Computed values

Task: estimate the MACE-MPA-0 (machine-learned potential) result for Cu2OS in P-4m2.
Answer: G_VRH 13.43 GPa, VRH Young's modulus 38.51 GPa, highest Γ-point phonon frequency of the simulation cell 412.2 1/cm, ν (Hill average) 0.434, isotropic aggregate V_P 4.689 km s⁻¹ and transverse elastic wave velocity in the polycrystal 1.605 km s⁻¹

Q: What does EAM (force field) give for intermetallic TiWCo4 in F-43m?
A: The G_VRH is 75.80 GPa, the VRH Young's modulus is 201.2 GPa, the elastic stiffness constant C11 is 273.3 GPa, the elastic stiffness constant C12 is 154.1 GPa and the elastic stiffness constant C44 is 89.05 GPa.